DFT results

Within DFT (PBE), Zn4SSeTe2 (space group Cm, No. 8) (remark: without LO-TO splitting) is found to have a highest optical phonon frequency at Γ of 274 cm^-1.

Within DFT (PBEsol), PbCaTe2 (space group R-3m, No. 166) (remark: without LO-TO splitting) is found to have a highest optical phonon frequency at Γ of 176 cm^-1.

Within PBE+D3(BJ), GaInSe2 (space group R3m, No. 160) (remark: without LO-TO splitting) is found to have a highest optical phonon frequency at Γ of 263 cm^-1.

Cu2NiPt (space group Cm, No. 8) was studied in EAM (force field) (remark: without LO-TO splitting), where its highest optical phonon frequency at Γ equals 285 cm^-1.

Within PET-OMAD-S (machine-learned potential), Pb5S4Se (space group Immm, No. 71) (remark: without LO-TO splitting) is found to have a highest optical phonon frequency at Γ of 206 cm^-1.

ZrTaIr2Si2 (space group Pmn21) was studied in MACE-MPA-0 (machine-learned potential) (remark: without LO-TO splitting), where its highest optical phonon frequency at Γ equals 379 cm^-1.

Within MACE-MPA-0 (machine-learned potential), HfTi5N6 (space group C2/m) (remark: without LO-TO splitting) is found to have a highest optical phonon frequency at Γ of 595 cm^-1.

Within MACE-MPA-0 (machine-learned potential), NiCoFe2 (space group I-4m2, No. 119) (remark: without LO-TO splitting) is found to have a highest optical phonon frequency at Γ of 241 cm^-1.

Within SevenNet-0+D3(BJ) (machine-learned potential), Sn3GeSSe7 (space group Pm, No. 6) (remark: without LO-TO splitting) is found to have a highest optical phonon frequency at Γ of 264 cm^-1.

Within PET-MAD-S 1.6 (machine-learned potential), Pt2Cu3 (space group R-3m) (remark: without LO-TO splitting) is found to have a highest optical phonon frequency at Γ of 251 cm^-1.

AlCoRhTi (space group P4mm, No. 99) was studied in PET-OMat-S (machine-learned potential) (remark: without LO-TO splitting), where its highest optical phonon frequency at Γ equals 369 cm^-1.

SnMg2SiN4 (space group I-4, No. 82) was studied in DFT (PBEsol) (remark: without LO-TO splitting), where its highest optical phonon frequency at Γ equals 768 cm^-1.

BiNbLi2O6 (space group R-3, No. 148) was studied in DFT (PBEsol) (remark: without LO-TO splitting), where its highest optical phonon frequency at Γ equals 752 cm^-1.

Mo2TaSbN2 (space group P4mm, No. 99) was studied in PET-OMAD-S (machine-learned potential) (remark: without LO-TO splitting), where its highest optical phonon frequency at Γ equals 560 cm^-1.

Al6Co (space group C2/m, No. 12) was studied in EAM (force field) (remark: without LO-TO splitting), where its highest optical phonon frequency at Γ equals 337 cm^-1.

WZrC2 (space group P-6m2, No. 187) was studied in DFT (PBEsol) (remark: without LO-TO splitting), where its highest optical phonon frequency at Γ equals 747 cm^-1.